{"compound": "wurtzite ZnS with 41.7% Cd on the cation sublattice", "system": "cell relaxed to zero stress, single Zn28Cd20S48 SQS, lowest-energy polarization inversion path found with no imposed uniformity, 48 f.u.", "method": "HSE06 on r²SCAN+rVV10 geometries", "calculated energy gap (at the transition state) [eV]": 2.80}
{"compound": "Hf0.5Zr0.5O2 + 6.25 at.% Y + 6.25 at.% Ta (cation basis), orthorhombic Pbca, antipolar", "system": "in-plane cell vectors of the polar phase's (001) plane scaled by 0% biaxial strain, own orientation of lowest energy, one special quasi-random Hf14Zr14Y2Ta2O64 cell", "method": "HSE06 on r²SCAN+rVV10 geometries", "remark": "not checked against measurements", "calculated energy gap (counting any defect levels) [eV]": 5.34}
{"compound": "antipolar orthorhombic (Pbca) Hf0.5Zr0.5O2 with Be on 3.12% of the cation sites and compensating vacancies on 1.56% of the O sites", "system": "clamped to the polar phase's (001) plane at +2% biaxial strain, in its own lowest orientation, one quasi-random Zr16Hf15BeO63 cell", "method": "DFT (PBEsol)", "remark": "not checked against measurements", "calculated energy gap (counting any defect levels) [eV]": 3.85}
{"compound": "bilayer of GaSe-type Ga2SeTe (Te-Ga-Ga-Se from the bottom) on ZrSe2 in AbC AccA stacking", "system": "stacking written from the bottom layer up, anion sites capitalized, lattice mismatch fully accommodated by strain", "method": "r²SCAN+rVV10", "remark": "not checked against measurements; rough, as the gap is nearly or fully closed", "calculated energy gap [eV]": 0.12}
{"compound": "defect-pyrochlore RbNbO3", "system": "stress-free, space group Cc", "method": "HSE06 on r²SCAN+rVV10 geometries", "remark": "not checked against measurements; the defect-pyrochlore cell's phonons weren't tested", "calculated energy gap [eV]": 4.80}
{"compound": "titanium-doped tetragonal-phase HfO2 (P42/nmc), doping level 12.5% of cation sites", "system": "in-plane cell vectors of the polar phase's (111) plane scaled by -2% biaxial strain, own orientation of lowest energy, one special quasi-random Hf28Ti4O64 cell", "method": "HSE06 on r²SCAN+rVV10 geometries", "remark": "not checked against measurements; the tetragonal cell is distorted, and is tetragonal only on average", "calculated energy gap (counting any defect levels) [eV]": 4.71}
{"compound": "8-formula-unit perovskite BaTiO3 cell containing 1 Ga in place of Ti and 1 H on interstitial sites", "system": "minimum-energy configuration among those examined, symmetry P1, at zero applied stress", "method": "DFT-LDA", "remark": "not checked against measurements", "calculated energy gap [eV]": 1.98}
{"compound": "a bilayer of BiTeCl (Te-Bi-Cl from the bottom) in AbC AbC stacking", "system": "sites lettered from the bottom, anions in capitals", "method": "HSE06 on r²SCAN+rVV10 geometries", "remark": "not checked against measurements", "calculated energy gap [eV]": 1.45}
{"compound": "bilayer van der Waals heterostructure of MgBr2 on GaSe in the antiparallel AbbA BaC configuration", "system": "stacking written from the bottom layer up, anion sites capitalized, lattice mismatch fully accommodated by strain", "method": "r²SCAN+rVV10", "remark": "not checked against measurements", "calculated energy gap [eV]": 2.36}
{"compound": "HfO2 (polar orthorhombic, No. 29) doped with Sc and V on 6.25% and 6.25% of the cation sites respectively", "system": "unstressed, disorder represented by a single Hf28Sc2V2O64 quasirandom cell", "method": "hybrid DFT (HSE06)", "remark": "not checked against measurements", "calculated energy gap (counting any defect levels) [eV]": 3.53}
{"compound": "bilayer of MoSiGeN4 (N-Si-N-Mo-N-Ge-N from the bottom) on WSi2N4 in AbBcBbA BcCaCcB stacking", "system": "stacking written from the bottom layer up, anion sites capitalized, lattice mismatch fully accommodated by strain", "method": "r²SCAN+rVV10", "remark": "not checked against measurements", "calculated energy gap [eV]": 1.30}
{"compound": "orthorhombic antipolar HfO2 (space group No. 61, Pbca) containing beryllium on 3.12% of its cation sites and charge-balancing oxygen vacancies on 1.56% of its O sites", "system": "in-plane cell vectors of the polar phase's (001) plane scaled by 0% biaxial strain, own orientation of lowest energy, one special quasi-random Hf31BeO63 cell", "method": "HSE06 on r²SCAN+rVV10 geometries", "remark": "not checked against measurements", "calculated energy gap (counting any defect levels) [eV]": 5.29}
{"compound": "GaS, 4 layers, AbbA CaaC BccB CbbC stacking order", "system": "anion positions in capital letters, lowest atomic plane first", "method": "HSE06 on r²SCAN+rVV10 geometries", "remark": "not checked against measurements", "calculated energy gap [eV]": 2.55}
{"compound": "rock salt AlN with Li on 2.08% of the cation sites and Hf on 4.17% of the cation sites", "system": "stress-free, one quasi-random Al45Hf2LiN48 cell", "method": "HSE06 on r²SCAN+rVV10 geometries", "remark": "this method missed its lab check", "calculated energy gap (counting any defect levels) [eV]": 3.42}
{"compound": "AlN with dual cation substitution by Zn (16.7%) and Zr (16.7%) in the layered-hexagonal (h-BN-type) phase, layers held planar", "system": "ε_xx = ε_yy = -3% referred to the wurtzite phase's (0001) plane, one SQS realization, Al32Zn8Zr8N48", "method": "HSE06 on r²SCAN+rVV10 geometries", "remark": "this method missed its lab check", "calculated energy gap (counting any defect levels) [eV]": 2.82}
{"compound": "orthorhombic antipolar HfO2 (space group No. 61, Pbca) containing europium on 6.25% of its cation sites and charge-balancing oxygen vacancies on 1.56% of its O sites", "system": "unstressed, disorder represented by a single Hf30Eu2O63 quasirandom cell", "method": "HSE06 on r²SCAN+rVV10 geometries", "remark": "not checked against measurements; 4f levels left out", "calculated energy gap (counting any defect levels) [eV]": 5.59}